## C2/c BiVO4(11-1) on I41/a CaWO4(101), fit 2
r²SCAN+rVV10 with HSE06 band edges results
valence band discontinuity ΔEv (positive if higher in BiVO4): 1.14 eV
conduction band discontinuity ΔEc (positive if higher in BiVO4): -1.30 eV

## MoTe2(0001) [P63/mmc]/Pr2O3(0001) [P-3m1] heterojunction
r²SCAN+rVV10 with HSE06 band edges results
remark: 4f levels left out
valence band discontinuity ΔEv (positive if higher in MoTe2): 1.63 eV
conduction band discontinuity ΔEc (positive if higher in MoTe2): -2.35 eV

## Ca2Ga2O5(010) [Ima2]/Gd3GaO6(110) [Cmc21] heterojunction
r²SCAN+rVV10 with HSE06 band edges results
remark: 4f levels left out
valence band discontinuity ΔEv (positive if higher in Ca2Ga2O5): 0.297 eV
conduction band discontinuity ΔEc (positive if higher in Ca2Ga2O5): -1.02 eV

## P21/c HfO2(10-1) on P3121 Se(10-10)
r²SCAN+rVV10 with HSE06 band edges results
valence band discontinuity ΔEv (positive if higher in HfO2): -1.78 eV
conduction band discontinuity ΔEc (positive if higher in HfO2): 2.31 eV

## NaCl(110) [Fm-3m]/SnS(100) [Pnma] heterojunction
r²SCAN+rVV10 with HSE06 band edges results
valence band discontinuity ΔEv (positive if higher in NaCl): -2.76 eV
conduction band discontinuity ΔEc (positive if higher in NaCl): 2.70 eV

## Mg2GeO4(111) [Fd-3m]/MgAl2O4(111) [Fd-3m] heterojunction, lattice match 2
r²SCAN+rVV10 with HSE06 band edges results
valence band discontinuity ΔEv (positive if higher in Mg2GeO4): -0.425 eV
conduction band discontinuity ΔEc (positive if higher in Mg2GeO4): -2.45 eV

## I-42d ZnGeP2(110) on Cc Cu2SiS3(010)
r²SCAN+rVV10 with HSE06 band edges results
valence band discontinuity ΔEv (positive if higher in ZnGeP2): 0.0780 eV
conduction band discontinuity ΔEc (positive if higher in ZnGeP2): -0.561 eV

## F-43m GaAs(110) on Pnma LaRhO3(001)
r²SCAN+rVV10 with HSE06 band edges results
valence band discontinuity ΔEv (positive if higher in GaAs): 1.03 eV
conduction band discontinuity ΔEc (positive if higher in GaAs): 0.185 eV

## CaF2(110) [Fm-3m]/CuGaS2(101) [I-42d] heterojunction, lattice match 2
r²SCAN+rVV10 with HSE06 band edges results
valence band discontinuity ΔEv (positive if higher in CaF2): -4.37 eV
conduction band discontinuity ΔEc (positive if higher in CaF2): 2.94 eV

## MgBr2(0001) [P-3m1]/YOF(0001) [R-3m] heterojunction, lattice match 2
r²SCAN+rVV10 with HSE06 band edges results
valence band discontinuity ΔEv (positive if higher in MgBr2): -0.335 eV
conduction band discontinuity ΔEc (positive if higher in MgBr2): -1.53 eV

## NdAlO3(10-14) [R-3c]/SiO2(10-10) [P3221] heterojunction
r²SCAN+rVV10 with HSE06 band edges results
remark: 4f levels left out
valence band discontinuity ΔEv (positive if higher in NdAlO3): 1.47 eV
conduction band discontinuity ΔEc (positive if higher in NdAlO3): -0.719 eV

## GeTe(111) [Fm-3m]/Ca2AsI(0001) [R-3m] heterojunction
r²SCAN+rVV10 with HSE06 band edges results
valence band discontinuity ΔEv (positive if higher in GeTe): 0.112 eV
conduction band discontinuity ΔEc (positive if higher in GeTe): -1.71 eV

## Fm-3m BaO(100) on Pbam Bi2Al4O9(001)
r²SCAN+rVV10 with HSE06 band edges results
valence band discontinuity ΔEv (positive if higher in BaO): 0.0815 eV
conduction band discontinuity ΔEc (positive if higher in BaO): -0.551 eV

## P21/m HfSe3(001) on Pnma CaTiO3(100)
r²SCAN+rVV10 with HSE06 band edges results
valence band discontinuity ΔEv (positive if higher in HfSe3): 1.77 eV
conduction band discontinuity ΔEc (positive if higher in HfSe3): -1.33 eV

## I-42d ZnGeAs2(110) on Cc Cu2GeSe3(010)
r²SCAN+rVV10 with HSE06 band edges results
valence band discontinuity ΔEv (positive if higher in ZnGeAs2): -0.0918 eV
conduction band discontinuity ΔEc (positive if higher in ZnGeAs2): 0.446 eV

## Li2S(111) [Fm-3m]/PbI2(0001) [P63mc] [4H polytype] heterojunction
r²SCAN+rVV10 with HSE06 band edges results
valence band discontinuity ΔEv (positive if higher in Li2S): 1.38 eV
conduction band discontinuity ΔEc (positive if higher in Li2S): 3.50 eV

## SrHCl(001) [P4/nmm]/Rb2HgO2(001) [I4/mmm] heterojunction, lattice match 2
r²SCAN+rVV10 with HSE06 band edges results
valence band discontinuity ΔEv (positive if higher in SrHCl): -3.12 eV
conduction band discontinuity ΔEc (positive if higher in SrHCl): -1.48 eV

## MgF2(110) [P42/mnm]/CdS(10-10) [P63mc] heterojunction
r²SCAN+rVV10 with HSE06 band edges results
valence band discontinuity ΔEv (positive if higher in MgF2): -4.11 eV
conduction band discontinuity ΔEc (positive if higher in MgF2): 3.33 eV

## BaGeF6(11-20) [R-3m]/BaSiF6(11-20) [R-3m] heterojunction
r²SCAN+rVV10 with HSE06 band edges results
valence band discontinuity ΔEv (positive if higher in BaGeF6): 0.0326 eV
conduction band discontinuity ΔEc (positive if higher in BaGeF6): -1.73 eV

## CaZrO3(100) [Pnma]/BiFeO3(11-20) [R3c] heterojunction
r²SCAN+rVV10 with HSE06 band edges results
valence band discontinuity ΔEv (positive if higher in CaZrO3): -1.08 eV
conduction band discontinuity ΔEc (positive if higher in CaZrO3): 1.18 eV

## AlInN2(010) [Pmc21] [wurtzite (10-10)]/MoS2(0001) [P63/mmc] heterojunction
r²SCAN+rVV10 with HSE06 band edges results
valence band discontinuity ΔEv (positive if higher in AlInN2): -0.218 eV
conduction band discontinuity ΔEc (positive if higher in AlInN2): 0.851 eV

## CaF2(110) [Fm-3m]/MoO3(100) [Pnma] heterojunction
r²SCAN+rVV10 with HSE06 band edges results
valence band discontinuity ΔEv (positive if higher in CaF2): 1.01 eV
conduction band discontinuity ΔEc (positive if higher in CaF2): 7.30 eV

## SrZrO3(010) [Pnma]/BaTiO3(100) [P4mm] heterojunction
r²SCAN+rVV10 with HSE06 band edges results
valence band discontinuity ΔEv (positive if higher in SrZrO3): -0.485 eV
conduction band discontinuity ΔEc (positive if higher in SrZrO3): 1.53 eV

## GaAs(110) [F-43m]/Bi2O2Te(103) [I4/mmm] heterojunction
r²SCAN+rVV10 with HSE06 band edges results
valence band discontinuity ΔEv (positive if higher in GaAs): -0.0320 eV
conduction band discontinuity ΔEc (positive if higher in GaAs): 1.07 eV

## NaI(110) [Fm-3m]/OsSb2(110) [Pnnm] heterojunction
r²SCAN+rVV10 with HSE06 band edges results
valence band discontinuity ΔEv (positive if higher in NaI): -1.19 eV
conduction band discontinuity ΔEc (positive if higher in NaI): 2.39 eV

## Fm-3m SrO(100) on Fm-3m LiCl(100)
r²SCAN+rVV10 with HSE06 band edges results
valence band discontinuity ΔEv (positive if higher in SrO): 0.499 eV
conduction band discontinuity ΔEc (positive if higher in SrO): -2.62 eV

## MgCl2(0001) [P-3m1]/InSe(0001) [P63/mmc] heterojunction, lattice match 2
r²SCAN+rVV10 with HSE06 band edges results
valence band discontinuity ΔEv (positive if higher in MgCl2): -3.28 eV
conduction band discontinuity ΔEc (positive if higher in MgCl2): 2.60 eV

## LiF(100) [Fm-3m]/ZrO2(001) [P42/nmc] heterojunction, lattice match 2
r²SCAN+rVV10 with HSE06 band edges results
valence band discontinuity ΔEv (positive if higher in LiF): -1.48 eV
conduction band discontinuity ΔEc (positive if higher in LiF): 4.68 eV

## KZnF3(100) [Pm-3m]/PbTiO3(100) [P4mm] heterojunction
r²SCAN+rVV10 with HSE06 band edges results
valence band discontinuity ΔEv (positive if higher in KZnF3): -2.75 eV
conduction band discontinuity ΔEc (positive if higher in KZnF3): 0.769 eV

## F-43m ZnSe(100) on P42/nmc HfO2(001)
r²SCAN+rVV10 with HSE06 band edges results
valence band discontinuity ΔEv (positive if higher in ZnSe): 3.69 eV
conduction band discontinuity ΔEc (positive if higher in ZnSe): -0.275 eV

## BaZrO3(110) [Pm-3m]/Ba4Ta2O9(0001) [P63/m] heterojunction, lattice match 2
r²SCAN+rVV10 with HSE06 band edges results
valence band discontinuity ΔEv (positive if higher in BaZrO3): -0.583 eV
conduction band discontinuity ΔEc (positive if higher in BaZrO3): -1.50 eV

## SrS(100) [Fm-3m]/GaSb(110) [F-43m] heterojunction, lattice match 2
r²SCAN+rVV10 with HSE06 band edges results
valence band discontinuity ΔEv (positive if higher in SrS): -2.06 eV
conduction band discontinuity ΔEc (positive if higher in SrS): 0.741 eV